Calculated properties

At the TASK level, the Ge dangling bond backed by Si_2Ge, with added F, in the interface region of SiO2 on a strain-relaxed Si0.5Ge0.5(001) substrate (in the Si0.5Ge0.5, 0.9 Å away from interface 1) (remark: one site in one model; one charge is only metastable; a lower structure may be missing; the passivant doesn't stay bonded at the defect; the defect moves or rebonds away from this site; the same calculation in HSE06 missed its lab check) shows an Et − Ev (0/-1), Si0.5Ge0.5 of 1.48 eV, an Et − Ev (0/-2), Si0.5Ge0.5 of 1.32 eV and an Et − Ev (-1/-2), Si0.5Ge0.5 of 1.16 eV.